Simulation summary

HSE06+D3 run on WSe2 (space group P-6m2), -1.5% biaxial strain in the (0001) plane finished: a-axis lattice constant = 3.217 Å, c = 20.39 Å, ρ = 9.315 g/cc, mean nearest-neighbour (NN) spacing = 2.506 Å, minimum first-shell distance around W = 2.505 Å, maximum first-shell W–neighbour separation r_max = 2.506 Å [experiment: unstrained WSe2 (hexagonal, P63/mmc): density 9.2 g/cm³ (298 K)]
PET-OMat-S (machine-learned potential) run on Nb3WAl2B2 (space group #156) finished: E_form = -0.36 eV per atom
LDA run on Hg2InBi5 (space group Cm) (remark: doubtful: it relaxed to a cell whose proportions differ from the given one's by over 8%) finished: volume per atom = 27.8 Å^3/atom
sX-LDA run on Rb2O (space group #225), at the lattice parameters of K2O finished: calculated electronic band gap = 2.99 eV